Relaxed structures from a DFT study of a Ge vacancy near the interface of HfO2 on Ge(001)

They can include metastable forms and reference structures, such as a clean host or a free molecule. Learned potentials proposed many of the starting structures, and made any amorphous part.

A periodic cell (Ge87H4Hf37O86, charge -2), relaxed in r2SCAN:
214
Lattice="11.3521 0 0 0 11.3521 0 -0.0988 -0.4446 27.7928" pbc="T T T"
Ge 0.337 2.468 0.497
Ge 8.139 5.521 0.513
Ge 5.855 7.938 0.497
Ge 11.081 8.772 0.458
Ge 2.652 0.088 0.587
Ge 5.104 3.235 0.653
Ge 3.292 5.001 0.712
Ge 8.776 11.281 0.698
Ge 9.821 7.01 1.677
Ge 7.077 9.767 1.726
Ge 4.212 1.372 1.94
Ge 1.459 4.072 1.99
Ge 6.937 4.084 2.033
Ge 4.219 6.887 1.974
Ge 1.304 9.908 1.953
Ge 10.095 1.378 2.081
Ge 11.288 5.6 3.182
Ge 5.666 11.208 3.213
Ge 2.775 8.413 3.273
Ge 8.49 8.394 3.26
Ge 8.502 2.742 3.366
Ge 2.788 2.647 3.48
Ge 5.663 5.584 3.485
Ge 0.017 11.236 3.531
Ge 7.09 1.237 4.708
Ge 9.922 4.215 4.732
Ge 1.369 6.96 4.688
Ge 4.238 9.824 4.694
Ge 4.228 4.117 4.822
Ge 7.107 7.034 4.801
Ge 9.881 9.768 4.788
Ge 1.422 1.284 4.933
Ge 5.693 2.68 6.163
Ge 11.315 2.767 6.203
Ge 2.799 5.562 6.163
Ge 8.543 5.621 6.208
Ge -0.015 8.352 6.171
Ge 5.639 8.431 6.171
Ge 2.865 11.187 6.245
Ge 8.477 11.216 6.183
Ge 4.293 1.287 7.632
Ge 9.913 1.291 7.593
Ge 7.108 4.139 7.564
Ge 1.401 4.171 7.617
Ge 4.205 7 7.587
Ge 1.417 9.75 7.615
Ge 7.08 9.806 7.613
Ge 9.966 6.981 7.684
Ge 2.841 2.725 9.01
Ge 8.545 2.766 9.005
Ge 5.676 5.577 8.962
Ge 11.275 11.133 8.993
Ge 5.686 -0.139 9.054
Ge 0.12 5.622 9.098
Ge 2.73 8.276 9.091
Ge 8.582 8.506 9.05
Ge 1.417 1.207 10.334
Ge 7.196 6.933 10.345
Ge 7.113 1.339 10.404
Ge 4.236 4.2 10.43
Ge 9.984 4.186 10.426
Ge 4.209 9.767 10.405
Ge 1.156 7.218 10.741
Ge 10.169 9.629 10.653
Ge 8.69 -0.021 11.718
Ge 5.691 8.304 11.73
Ge 0.037 2.617 11.766
Ge 5.681 2.755 11.787
Ge 2.776 5.647 11.828
Ge 8.854 5.866 11.861
Ge 2.741 11.135 11.851
Ge 7.39 4.149 12.869
Ge 7.161 9.899 12.94
Ge 4.208 1.296 13.138
Ge 1.421 4.081 13.193
Ge 4.263 6.974 13.302
Ge 1.253 9.65 13.27
Ge 10.067 1.235 13.382
Ge 6.139 5.686 14.191
Ge 5.655 -0.191 14.384
Ge 9.004 3.172 14.421
Ge 8.416 8.504 14.534
Ge 10.917 4.685 14.626
O 7.041 7.251 14.648
Ge 3.2 8.843 14.571
Ge 2.679 2.509 14.654
Ge 0.356 0.018 14.9
Ge 10.259 6.926 15.211
O 4.522 10.028 15.253
H 6.419 0.507 15.551
O 1.52 1.367 15.585
H 0.061 4.271 16.03
O 6.316 5.249 15.966
O 8.455 3.061 16.149
O 0.321 7.592 16.054
O 3.485 2.859 16.197
O 7.869 8.989 16.238
O 2.82 8.489 16.283
O 3.127 5.649 16.411
O 10.894 10.908 16.418
O 9.017 6.347 16.502
Hf 6.742 7.211 16.754
O 5.146 8.07 17.206
Hf 1.87 6.951 17.272
O 4.37 0.58 17.351
Hf 7.331 4.055 17.405
Hf 4.128 9.825 17.432
O 2.175 10.687 17.453
O 8.192 0.484 17.562
Hf 2.463 1.346 17.606
O 5.679 2.978 17.573
Hf 3.908 4.361 17.654
Hf 6.259 1.059 17.982
O 0.228 5.852 18.002
Hf 8.256 9.827 18.127
Hf 0.356 10.029 18.121
O 2.118 3.322 18.166
O 10.108 8.63 18.177
O 6.155 10.307 18.167
O 5.721 5.576 18.334
Hf 9.787 6.693 18.357
O 0.498 1.076 18.584
Hf 9.766 1.502 18.61
O 7.719 7.706 18.551
O 8.267 5.244 18.758
O 1.678 8.356 18.789
O 10.445 3.479 18.931
O 2.722 5.674 18.921
O 7.999 2.671 18.965
O 9.86 10.825 19.093
Hf 0.857 4.362 19.282
O 3.947 9.834 19.486
O 2.908 1.152 19.768
Hf 6.664 6.439 19.833
O 5.753 0.954 19.875
O 4.213 3.767 19.922
O 7.699 10.125 20.124
O 0.79 10.338 20.059
O 10.105 6.082 20.29
Hf 9.01 4.025 20.418
O 5.906 8.157 20.461
Hf 5.703 10.239 20.547
O 10.007 1.46 20.673
Hf 2.417 9.127 20.677
Hf 1.12 0.924 20.75
O 1.216 2.962 20.8
Hf 4.426 2.078 20.928
Hf 3.335 5.444 20.87
O 1.169 5.497 21.04
Hf 9.395 10.534 21.148
O 7.742 5.426 21.182
O 3.304 7.376 21.297
O 5.297 5.795 21.463
O 10.383 3.917 21.925
O 9.483 8.631 21.895
O 7.995 3.073 22.013
Hf 10.961 6.757 21.994
O 4.162 9.587 21.982
O 2.017 10.837 22.03
O 0.866 8.336 22.069
O 5.378 0.376 22.255
O 10.894 -0.15 22.39
O 8.27 0.28 22.415
O 3.106 1.768 22.426
Hf 5.123 7.788 22.37
O 5.278 3.167 22.582
Hf 0.957 3.915 22.636
O 2.976 4.445 22.581
Hf 6.724 4.543 22.703
O 6.714 9.27 22.688
Hf 9.621 1.948 22.794
Hf 3.609 -0.093 23.316
O 9.465 6.429 23.342
O 6.726 6.754 23.308
O 0.33 2.06 23.372
Hf 0.602 9.849 23.433
O 0.596 5.742 23.538
Hf 8.322 8.199 23.625
Hf 6.724 -0.184 23.803
Hf 3.78 3.263 24.02
O 4.564 7.51 24.29
O 2.45 9.819 24.26
O 9.449 3.4 24.424
O 10.342 9.005 24.418
O 9.45 0.948 24.645
O 7.265 4.671 24.631
O 4.977 10.456 24.639
O 1.78 3.689 24.694
O 3.057 1.404 24.888
O 6.857 1.575 24.857
O 4.732 4.758 24.908
O 7.988 9.905 24.852
O 0.345 -0.21 25.142
Hf 9.248 5.384 25.078
Hf 1.067 1.688 25.264
Hf 6.015 6.323 25.275
O 8.062 7.054 25.44
Hf 1.376 5.706 25.495
Hf 3.62 8.841 25.585
Hf 9.759 10.553 25.601
O 2.147 7.497 25.688
Hf 8.421 2.283 25.787
O 10.9 5.72 26.14
O 11.019 2.382 26.64
O 5.183 7.812 26.648
O 8.552 4.121 26.887
H 0.301 7.984 26.932
O 8.559 0.504 27.005
H 5.467 2.412 27.026
O 2.446 4.937 26.985
O 3.291 9.989 27.177
O 1.535 0.933 27.531
O 6.665 6.045 27.554
O 9.87 9.706 27.571

A periodic cell (Ge87H4Hf37O86, charge -1, net moment 1 μB), relaxed in r2SCAN:
214
Lattice="11.3521 0 0 0 11.3521 0 -0.0988 -0.4446 27.7928" pbc="T T T"
Ge 0.339 2.466 0.493
Ge 8.143 5.521 0.515
Ge 5.858 7.939 0.498
Ge 11.086 8.77 0.452
Ge 2.653 0.088 0.588
Ge 5.107 3.233 0.644
Ge 3.296 4.999 0.699
Ge 8.78 11.277 0.696
Ge 9.824 7.01 1.673
Ge 7.081 9.768 1.72
Ge 4.214 1.374 1.934
Ge 1.305 9.907 1.95
Ge 1.462 4.075 1.978
Ge 6.936 4.082 2.028
Ge 4.217 6.885 1.965
Ge 10.098 1.375 2.076
Ge 11.29 5.598 3.171
Ge 5.671 11.21 3.201
Ge 2.777 8.413 3.264
Ge 8.491 8.393 3.253
Ge 8.501 2.736 3.354
Ge 2.79 2.653 3.468
Ge 5.657 5.581 3.474
Ge 0.02 11.238 3.526
Ge 7.09 1.238 4.7
Ge 9.921 4.209 4.715
Ge 1.369 6.96 4.674
Ge 4.245 9.826 4.678
Ge 4.229 4.116 4.816
Ge 7.103 7.029 4.785
Ge 9.882 9.768 4.776
Ge 1.428 1.29 4.92
Ge 5.693 2.679 6.155
Ge 11.316 2.769 6.19
Ge 2.796 5.565 6.151
Ge 8.528 5.604 6.182
Ge -0.014 8.352 6.155
Ge 5.641 8.43 6.158
Ge 2.884 11.201 6.222
Ge 8.479 11.215 6.171
Ge 4.301 1.292 7.631
Ge 9.908 1.298 7.578
Ge 7.103 4.132 7.559
Ge 1.408 4.168 7.604
Ge 4.21 6.993 7.572
Ge 9.951 6.966 7.638
Ge 1.434 9.763 7.571
Ge 7.073 9.816 7.598
Ge 2.838 2.727 9.006
Ge 8.549 2.764 9.005
Ge 5.67 5.574 8.959
Ge 8.546 8.453 9.01
Ge -0.032 11.159 8.955
Ge 5.692 -0.14 9.057
Ge 0.071 5.595 9.062
Ge 2.759 8.321 9.056
Ge 1.428 1.214 10.344
Ge 7.15 1.311 10.402
Ge 4.22 4.211 10.424
Ge 9.969 4.181 10.44
Ge 7.183 6.915 10.355
Ge 4.216 9.779 10.418
Ge 10.154 9.624 10.51
Ge 1.166 7.206 10.611
Ge 5.688 8.301 11.732
Ge 8.729 -0.074 11.766
Ge 0.038 2.62 11.766
Ge 5.686 2.747 11.792
Ge 2.742 5.677 11.873
Ge 8.844 5.863 11.872
Ge 2.746 11.143 11.864
Ge 7.375 4.149 12.872
Ge 7.165 9.868 12.963
Ge 4.215 1.299 13.146
Ge 1.401 4.079 13.212
Ge 4.26 6.992 13.316
Ge 1.262 9.664 13.286
Ge 10.089 1.235 13.392
Ge 6.12 5.675 14.21
Ge 5.663 -0.188 14.391
Ge 8.979 3.159 14.422
Ge 10.895 4.663 14.643
Ge 8.403 8.479 14.562
Ge 3.201 8.859 14.588
Ge 2.69 2.515 14.664
O 7.021 7.237 14.664
Ge 0.375 0.025 14.913
Ge 10.249 6.905 15.225
O 4.528 10.034 15.253
H 6.438 0.506 15.548
O 1.531 1.374 15.584
H 0.036 4.247 16.046
O 6.286 5.237 15.973
O 0.332 7.571 16.019
O 8.427 3.051 16.139
O 3.498 2.87 16.196
O 7.857 8.977 16.249
O 2.813 8.505 16.289
O 3.129 5.659 16.407
O 10.909 10.9 16.413
O 9.01 6.331 16.512
Hf 6.721 7.2 16.779
O 5.133 8.076 17.21
Hf 1.868 6.953 17.272
O 4.379 0.589 17.358
Hf 7.328 4.052 17.419
Hf 4.131 9.839 17.449
O 2.179 10.698 17.457
O 8.204 0.48 17.571
Hf 2.471 1.352 17.63
O 5.675 2.983 17.592
Hf 3.91 4.372 17.656
Hf 6.271 1.063 18
O 0.222 5.861 17.998
Hf 8.258 9.825 18.137
Hf 0.363 10.033 18.133
O 2.116 3.334 18.159
O 10.113 8.628 18.158
O 6.159 10.313 18.164
O 5.73 5.592 18.332
Hf 9.78 6.695 18.369
O 0.496 1.083 18.584
Hf 9.774 1.497 18.63
O 7.717 7.706 18.562
O 8.262 5.242 18.771
O 1.675 8.363 18.787
O 10.438 3.483 18.933
O 2.722 5.683 18.918
O 7.992 2.667 18.962
O 9.868 10.815 19.11
Hf 0.852 4.366 19.279
O 3.952 9.841 19.496
O 2.908 1.16 19.769
O 5.755 0.953 19.889
O 4.213 3.773 19.921
Hf 6.665 6.44 19.852
O 7.696 10.127 20.127
O 0.816 10.357 20.059
O 10.102 6.085 20.294
Hf 9.008 4.025 20.426
O 5.907 8.158 20.471
Hf 5.705 10.242 20.567
O 10 1.467 20.683
Hf 2.42 9.13 20.686
Hf 1.128 0.931 20.778
O 1.215 2.97 20.795
Hf 4.427 2.084 20.933
Hf 3.331 5.447 20.869
O 1.166 5.502 21.038
O 7.745 5.427 21.197
Hf 9.387 10.531 21.163
O 3.304 7.377 21.301
O 5.296 5.795 21.468
O 10.379 3.924 21.929
O 9.478 8.628 21.898
O 7.99 3.073 22.019
Hf 10.958 6.763 21.997
O 4.161 9.587 21.991
O 2.02 10.835 22.044
O 0.865 8.34 22.066
O 5.376 0.378 22.267
O 10.898 -0.158 22.386
O 8.268 0.282 22.426
O 3.096 1.767 22.419
Hf 5.119 7.787 22.378
O 5.274 3.165 22.587
Hf 0.954 3.922 22.632
O 2.974 4.449 22.581
Hf 6.72 4.542 22.713
O 6.712 9.274 22.692
Hf 9.615 1.952 22.799
Hf 3.609 -0.091 23.327
O 9.465 6.432 23.348
O 6.724 6.755 23.314
O 0.334 2.055 23.354
Hf 0.605 9.845 23.439
O 0.596 5.749 23.538
Hf 8.319 8.199 23.632
Hf 6.721 -0.183 23.815
Hf 3.774 3.268 24.02
O 4.561 7.507 24.297
O 2.453 9.815 24.267
O 9.455 3.402 24.428
O 10.342 9.004 24.42
O 9.459 0.95 24.65
O 7.269 4.671 24.639
O 1.769 3.691 24.688
O 4.976 10.457 24.651
O 3.05 1.407 24.887
O 6.864 1.577 24.866
O 4.735 4.757 24.905
O 7.989 9.906 24.858
O 0.348 -0.211 25.142
Hf 9.25 5.388 25.08
Hf 1.058 1.692 25.252
Hf 6.017 6.323 25.278
O 8.061 7.055 25.446
Hf 1.373 5.709 25.493
Hf 3.62 8.84 25.591
Hf 9.762 10.552 25.601
O 2.144 7.498 25.702
Hf 8.429 2.284 25.792
O 10.901 5.722 26.147
O 11.017 2.38 26.64
O 5.188 7.812 26.652
O 8.557 4.122 26.895
H 0.312 7.983 26.929
O 8.562 0.502 27.009
H 5.472 2.406 27.019
O 2.454 4.926 26.972
O 3.298 9.985 27.189
O 1.534 0.93 27.535
O 6.67 6.046 27.564
O 9.874 9.701 27.574

A periodic cell (Ge87H4Hf37O86, charge +1, net moment 1 μB), relaxed in r2SCAN:
214
Lattice="11.3521 0 0 0 11.3521 0 -0.0988 -0.4446 27.7928" pbc="T T T"
Ge 0.297 2.415 0.477
Ge 5.807 7.921 0.524
Ge 11.041 8.732 0.465
Ge 2.608 0.025 0.625
Ge 3.241 4.954 0.641
Ge 8.095 5.488 0.553
Ge 5.056 3.186 0.659
Ge 8.741 11.26 0.699
Ge 9.759 6.985 1.702
Ge 7.026 9.755 1.726
Ge 1.403 4.052 1.95
Ge 4.134 6.85 1.938
Ge 4.146 1.345 1.96
Ge 6.87 4.049 2.049
Ge 1.253 9.858 1.98
Ge 10.041 1.366 2.081
Ge 11.233 5.564 3.164
Ge 5.607 11.181 3.211
Ge 2.713 8.363 3.27
Ge 8.411 8.376 3.262
Ge 8.439 2.706 3.362
Ge 2.711 2.637 3.463
Ge 5.567 5.555 3.461
Ge 11.304 11.217 3.518
Ge 7.014 1.222 4.699
Ge 9.852 4.183 4.718
Ge 1.29 6.933 4.671
Ge 4.169 9.798 4.686
Ge 4.141 4.101 4.808
Ge 6.998 7.008 4.782
Ge 9.804 9.754 4.761
Ge 1.355 1.268 4.92
Ge 5.608 2.663 6.136
Ge 2.7 5.545 6.146
Ge 11.253 8.339 6.133
Ge 11.249 2.746 6.198
Ge 8.439 5.585 6.162
Ge 5.54 8.4 6.185
Ge 2.808 11.178 6.227
Ge 8.401 11.185 6.16
Ge 7.006 4.126 7.528
Ge 4.223 1.284 7.611
Ge 9.801 1.282 7.559
Ge 1.34 4.149 7.611
Ge 4.067 6.973 7.592
Ge 9.867 6.96 7.606
Ge 1.325 9.737 7.566
Ge 6.972 9.825 7.592
Ge 5.552 5.548 8.93
Ge 2.785 2.723 9.004
Ge 8.422 2.722 8.972
Ge 11.287 5.562 9.047
Ge 8.435 8.406 8.996
Ge 11.283 11.191 8.959
Ge 5.597 -0.142 9.061
Ge 2.607 8.326 9.108
Ge 1.358 1.253 10.345
Ge 6.984 6.961 10.312
Ge 7.049 1.316 10.405
Ge 9.865 4.109 10.38
Ge 4.171 4.191 10.426
Ge 4.103 9.784 10.392
Ge 9.817 9.86 10.423
Ge 1.075 7.017 10.672
Ge 8.496 5.657 11.728
Ge 2.667 -0.188 11.842
Ge 0.003 2.676 11.789
Ge 5.624 2.737 11.837
Ge 5.565 8.362 11.757
Ge 8.582 0.03 11.934
Ge 2.701 5.593 11.914
Ge 10.104 7.157 12.925
Ge 6.979 9.943 13.016
Ge 4.093 1.319 13.09
Ge 7.228 4.093 13.103
Ge 1.317 4.114 13.282
Ge 4.128 7.048 13.281
Ge 1.15 9.788 13.271
Ge 10.11 1.366 13.446
Ge 5.888 5.702 14.313
Ge 5.525 -0.081 14.427
Ge 10.812 5.247 14.368
Ge 8.265 8.433 14.443
Ge 9.136 3.39 14.571
O 6.938 7.188 14.636
Ge 3.109 8.946 14.619
Ge 2.717 2.6 14.658
Ge 0.504 0.148 15.072
O 4.44 10.085 15.246
H 6.357 0.648 15.489
O 1.655 1.47 15.671
O 3.974 3.195 15.651
H 11.264 5.62 15.768
O 5.941 5.297 16.03
O 8.738 3.107 16.248
O 3.14 5.685 16.19
O 2.74 8.474 16.233
O 8.114 8.848 16.162
O 11.044 10.88 16.478
O 8.573 5.978 16.683
Hf 6.752 7.179 16.837
O 0.23 7.842 16.924
O 5.079 8.043 17.232
Hf 4.184 4.431 17.325
O 4.41 0.716 17.436
Hf 2.015 6.84 17.366
O 2.258 10.65 17.418
O 8.29 0.576 17.538
O 5.915 3.065 17.452
Hf 7.613 4.243 17.519
Hf 4.238 9.835 17.506
O 6.246 10.404 17.751
O 2.452 3.259 17.86
O 0.414 5.606 17.887
Hf 2.515 1.219 17.962
Hf 6.335 1.171 18.032
Hf 0.535 9.606 17.97
Hf 10.007 6.801 18.093
Hf 8.293 9.928 18.112
O 6.037 5.633 18.371
O 9.985 8.834 18.433
O 7.728 7.794 18.523
O 0.532 1.298 18.686
Hf 9.796 1.574 18.659
O 3.028 5.594 18.747
O 2.039 8.272 18.846
O 10.524 3.555 18.924
O 8.057 2.738 18.99
O 8.518 5.298 19.006
Hf 1.078 4.125 19.113
O 9.791 -0.297 19.387
O 4.11 9.886 19.555
O 5.804 0.903 19.923
O 2.916 1.072 19.934
O 4.344 3.669 19.939
Hf 6.936 6.517 19.935
O 0.951 10.286 19.874
O 10.381 6.641 20.042
O 7.583 10.13 20.029
Hf 9.166 4.018 20.486
O 6.001 8.165 20.583
Hf 3.492 5.392 20.746
Hf 2.477 9.106 20.707
Hf 0.887 0.837 20.775
O 10.052 1.854 20.784
O 1.257 2.857 20.787
O 1.397 5.354 20.783
Hf 5.705 10.252 20.77
Hf 4.487 2.05 21.005
Hf 9.201 10.341 21.21
O 7.975 5.511 21.349
O 3.387 7.323 21.277
O 5.45 5.766 21.447
O 10.544 4.518 21.856
Hf 10.897 6.73 21.927
O 0.868 8.347 22.022
O 9.386 8.502 21.963
O 8.108 3.113 22.082
O 4.127 9.545 22.088
O 1.963 10.875 22.079
O 10.826 -0.194 22.2
O 8.21 0.235 22.441
O 5.37 0.342 22.363
Hf 5.116 7.719 22.395
O 3.202 1.781 22.547
Hf 1.062 3.99 22.496
O 3.098 4.438 22.519
O 5.378 3.154 22.638
Hf 6.798 4.568 22.726
Hf 9.547 1.844 22.81
O 6.725 9.29 22.761
O 0.262 2.108 23.238
Hf 3.56 -0.095 23.39
O 0.828 5.863 23.433
O 6.725 6.743 23.4
Hf 0.597 9.833 23.374
O 9.537 6.454 23.485
Hf 8.315 8.153 23.754
Hf 6.687 -0.229 23.938
Hf 3.805 3.257 24.012
O 4.546 7.491 24.338
O 2.399 9.767 24.297
O 9.46 3.36 24.447
O 10.329 9.032 24.416
O 1.768 3.694 24.576
O 9.381 0.895 24.663
O 7.269 4.634 24.688
O 4.934 10.455 24.729
O 6.813 1.564 24.937
O 0.316 -0.161 25.043
O 2.967 1.392 24.952
O 4.715 4.753 24.979
O 7.978 9.871 24.967
Hf 0.993 1.762 25.128
Hf 9.253 5.357 25.122
Hf 5.988 6.284 25.321
Hf 1.412 5.71 25.393
O 8.062 7.006 25.551
Hf 3.595 8.815 25.615
Hf 9.786 10.544 25.622
Hf 8.397 2.288 25.798
O 2.155 7.472 25.84
O 10.961 5.665 26.095
O 11.004 2.339 26.632
O 5.186 7.805 26.682
O 2.438 4.777 26.895
H 0.26 7.905 26.949
O 8.554 0.499 27.044
O 8.554 4.083 26.97
H 5.443 2.326 27.053
O 3.308 9.937 27.263
O 1.444 0.815 27.617
O 6.615 6.01 27.638
O 9.857 9.682 27.619

A periodic cell (Ge87H4Hf37O86, charge +1, net moment 1 μB), relaxed in r2SCAN:
214
Lattice="11.3521 0 0 0 11.3521 0 -0.0988 -0.4446 27.7928" pbc="T T T"
Ge 0.312 2.388 0.475
Ge 8.126 5.475 0.54
Ge 5.839 7.909 0.5
Ge 11.107 8.689 0.479
Ge 2.616 -0.004 0.639
Ge 5.082 3.172 0.638
Ge 3.259 4.931 0.618
Ge 8.812 11.193 0.702
Ge 9.802 6.961 1.7
Ge 7.062 9.736 1.719
Ge 4.175 1.331 1.944
Ge 1.427 4.037 1.938
Ge 4.158 6.842 1.911
Ge 6.895 4.039 2.033
Ge 1.28 9.844 2.011
Ge 10.068 1.346 2.084
Ge 11.273 5.551 3.166
Ge 5.648 11.18 3.199
Ge 2.759 8.356 3.273
Ge 8.454 8.365 3.253
Ge 2.748 2.632 3.45
Ge 8.468 2.701 3.352
Ge 5.6 5.558 3.44
Ge -0.009 11.225 3.534
Ge 7.048 1.225 4.695
Ge 9.888 4.177 4.715
Ge 1.33 6.932 4.668
Ge 4.217 9.799 4.683
Ge 4.179 4.102 4.792
Ge 7.041 7.004 4.769
Ge 9.841 9.756 4.757
Ge 1.4 1.279 4.926
Ge 5.649 2.677 6.13
Ge 2.751 5.556 6.136
Ge 11.298 8.35 6.128
Ge 11.296 2.761 6.205
Ge 8.482 5.591 6.158
Ge 5.601 8.41 6.175
Ge 2.857 11.191 6.223
Ge 8.449 11.201 6.152
Ge 7.048 4.138 7.527
Ge 4.271 1.302 7.61
Ge 9.846 1.298 7.563
Ge 1.391 4.176 7.608
Ge 4.135 6.978 7.573
Ge 9.909 6.976 7.602
Ge 1.375 9.751 7.559
Ge 7.033 9.843 7.583
Ge 5.608 5.567 8.934
Ge 5.667 -0.116 9.044
Ge 2.836 2.757 8.998
Ge 8.475 2.753 8.974
Ge -0.004 5.613 9.047
Ge 8.49 8.434 8.996
Ge -0.025 11.201 8.96
Ge 2.687 8.342 9.073
Ge 1.395 1.297 10.322
Ge 7.027 7.002 10.315
Ge 7.107 1.34 10.404
Ge 4.22 4.219 10.432
Ge 9.924 4.154 10.373
Ge 4.186 9.796 10.356
Ge 9.874 9.878 10.447
Ge 1.176 7.076 10.646
Ge 2.786 -0.118 11.733
Ge 8.546 5.704 11.695
Ge 0.036 2.719 11.756
Ge 5.682 2.762 11.835
Ge 5.612 8.391 11.758
Ge 2.738 5.619 11.92
Ge 8.611 0.047 11.955
Ge 10.09 7.173 13.005
Ge 4.143 1.366 13.115
Ge 7.294 4.129 13.079
Ge 7.01 9.959 13.055
Ge 1.331 4.144 13.268
Ge 4.193 7.041 13.288
Ge 1.46 9.95 13.332
Ge 10.126 1.434 13.423
Ge 5.947 5.702 14.274
Ge 10.833 5.26 14.386
Ge 5.517 -0.09 14.451
Ge 8.292 8.447 14.471
Ge 2.704 2.628 14.643
Ge 9.152 3.414 14.556
O 6.937 7.226 14.642
Ge 3.205 8.839 14.678
Ge 0.432 0.234 14.923
O 4.386 10.128 15.276
H 6.327 0.607 15.552
O 1.653 1.452 15.61
O 3.891 3.272 15.692
H -0.052 5.614 15.785
O 5.938 5.284 15.994
O 8.712 3.116 16.231
O 8.137 8.88 16.2
O 3.079 5.819 16.267
O 2.616 8.555 16.277
O 11.054 10.848 16.295
O 8.546 6.003 16.661
Hf 6.692 7.18 16.813
O 0.014 7.966 17.043
O 5.096 8.2 17.094
Hf 7.532 4.239 17.446
Hf 4.087 4.515 17.355
Hf 1.882 6.951 17.422
O 8.121 0.609 17.529
O 4.369 0.686 17.462
O 5.818 3.113 17.5
Hf 4.148 9.899 17.615
O 2.166 10.674 17.606
O 2.375 3.325 17.894
O 0.322 5.657 17.851
Hf 2.44 1.276 18.007
Hf 0.343 9.765 17.988
Hf 6.273 1.238 18.104
Hf 8.177 9.922 18.105
O 6.198 10.402 18.14
Hf 9.904 6.756 18.168
O 5.871 5.722 18.318
O 7.683 7.807 18.495
Hf 9.755 1.594 18.614
O 0.508 1.312 18.678
O 9.955 10.894 18.691
O 2.885 5.653 18.805
O 10.484 3.546 18.912
O 8.332 5.32 18.942
O 1.942 8.365 18.892
O 8.03 2.775 18.955
O 10.002 8.619 19.036
Hf 1.017 4.225 19.138
O 4.096 9.914 19.63
Hf 6.816 6.525 19.91
O 5.827 0.973 20.006
O 2.862 1.078 19.961
O 4.257 3.698 19.988
O 0.636 10.297 20.031
O 10.275 6.132 20.081
O 7.914 10.228 20.149
Hf 9.148 4.16 20.434
O 6.02 8.229 20.545
O 10.04 1.496 20.661
O 1.218 2.915 20.745
Hf 2.47 9.143 20.732
Hf 9.849 9.916 20.707
Hf 3.426 5.416 20.804
Hf 5.884 10.292 20.779
Hf 0.886 0.912 20.908
O 1.325 5.403 20.87
Hf 4.451 2.063 21.056
O 7.897 5.558 21.308
O 3.355 7.377 21.27
O 5.391 5.803 21.422
O 10.493 4.372 21.929
Hf 10.898 6.616 21.933
O 9.41 8.328 21.853
O 8.103 3.135 21.975
O 0.79 8.301 21.956
O 4.146 9.58 22.076
O 1.924 10.839 22.093
O 10.72 10.958 22.26
O 5.323 0.363 22.389
Hf 5.109 7.781 22.393
O 3.128 1.783 22.545
Hf 1.007 3.936 22.518
O 8.054 0.348 22.567
O 3.045 4.458 22.57
Hf 9.419 1.704 22.702
O 5.327 3.16 22.674
Hf 6.784 4.553 22.69
O 6.685 9.298 22.736
O 0.289 1.929 23.042
Hf 3.544 -0.129 23.4
O 9.513 6.392 23.447
O 6.709 6.753 23.35
Hf 0.578 9.727 23.402
O 0.776 5.825 23.458
Hf 8.326 8.147 23.663
Hf 6.69 -0.199 23.946
Hf 3.734 3.258 24.045
O 2.424 9.653 24.234
O 4.536 7.472 24.314
O 9.484 3.347 24.427
O 10.311 8.921 24.401
O 1.646 3.625 24.569
O 7.248 4.648 24.629
O 9.604 0.898 24.678
O 4.881 10.449 24.756
O 2.847 1.349 24.931
O 7.999 9.862 24.909
O 6.95 1.52 25.036
Hf 0.86 1.662 25.027
O 4.679 4.733 24.999
O 0.375 -0.323 25.084
Hf 9.23 5.336 25.099
Hf 5.99 6.28 25.275
Hf 1.373 5.674 25.414
O 8.042 7.009 25.489
Hf 3.598 8.793 25.614
Hf 9.793 10.468 25.602
Hf 8.57 2.235 25.836
O 2.156 7.421 25.841
O 10.923 5.669 26.111
O 10.971 2.276 26.633
O 5.205 7.787 26.662
O 8.563 4.072 26.946
O 2.421 4.708 26.878
O 8.642 0.407 27.035
H 5.471 2.311 27.036
H 0.392 7.872 26.995
O 3.281 9.895 27.267
O 1.43 0.765 27.649
O 6.658 6.008 27.627
O 9.903 9.602 27.612
